DFT results

When a 2D sheet of Sb4S3Se3 is calculated with PBE (remark: doubtful), the conduction band minimum below the vacuum level is 4.55 eV. We ran r2SCAN on a 2D sheet of zirconium triselenide (-0.8% biaxial strain in its plane) and found that its conduction band minimum below the vacuum level is 5.06 eV. When a 2D sheet of HfZrS2Se2 (+1% biaxial strain in its plane) is calculated with HSE03, the conduction band minimum below the vacuum level is 4.99 eV. When a sheet of WS2 is calculated with LAK, the conduction band minimum below the vacuum level is 4.03 eV. We ran LDA on a 2D sheet of calcium chloride (+1.2% biaxial strain in its plane) and found that its conduction band minimum below the vacuum level is 2.73 eV. We ran LDA on a 2D sheet of hafnium zirconium sulfide HfZrS4 (+2.4% uniaxial strain along a shortest lattice vector) and found that its conduction band minimum below the vacuum level is 5.49 eV. When a 2D sheet of tin disulfide is calculated with HSE06@PBE, the conduction band minimum below the vacuum level is 4.90 eV. We ran PBE on a 2D sheet of manganese bismuth telluride MnBi2Te4 and found that its conduction band minimum below the vacuum level is 3.92 eV. We ran r2SCAN on a 2D sheet of HfPt2SSe5 (+2% uniaxial strain along a shortest lattice vector) (remark: doubtful) and found that its conduction band minimum below the vacuum level is 4.83 eV. When a 2D sheet of tin diselenide (+1.5% biaxial strain in its plane) is calculated with r2SCAN, the conduction band minimum below the vacuum level is 5.32 eV. We ran vdW-DF-cx on a 2D sheet of gallium selenide and found that its conduction band minimum below the vacuum level is 3.71 eV. We ran PBEsol on a 2D sheet of BiIn2SbTe6 (+2% uniaxial strain along a shortest lattice vector) and found that its conduction band minimum below the vacuum level is 5.18 eV. We ran PBE on a 2D sheet of indium monoselenide and found that its conduction band minimum below the vacuum level is 3.79 eV. When a 2D sheet of zinc tin bromide ZnSnBr6 (on the lattice of ZnGeBr6) is calculated with PBEsol, the conduction band minimum below the vacuum level is 4.91 eV. We ran HSE06@PBE on a sheet of SnSO4 and found that its conduction band minimum below the vacuum level is 3.22 eV. When a sheet of Bi2S3 (+1% biaxial strain in its plane) is calculated with PBEsol, the conduction band minimum below the vacuum level is 4.55 eV. We ran PBE+SOC on a 2D sheet of germanium monosulfide (on the lattice of GeSe) and found that its conduction band minimum below the vacuum level is 3.47 eV. We ran r2SCAN on a sheet of GaBCO (remark: doubtful) and found that its conduction band minimum below the vacuum level is 4.64 eV. When a 2D sheet of WSeTe is calculated with PBEsol, the conduction band minimum below the vacuum level is 3.44 eV. We ran PBEsol on a sheet of BiSbS3 and found that its conduction band minimum below the vacuum level is 5.27 eV. When a sheet of PbO (+2.4% uniaxial strain in its plane, at right angles to a shortest lattice vector, other dimensions held) is calculated with HSE03, the conduction band minimum below the vacuum level is 1.76 eV. When a sheet of GeSb2S4 is calculated with LDA (remark: doubtful), the conduction band minimum below the vacuum level is 5.29 eV. We ran RPBE on a 2D sheet of ScSbSeTe2 (-0.5% uniaxial strain along a shortest lattice vector) (remark: doubtful) and found that its conduction band minimum below the vacuum level is 4.67 eV. We ran PBEsol on a sheet of MnBi2S4 and found that its conduction band minimum below the vacuum level is 4.69 eV.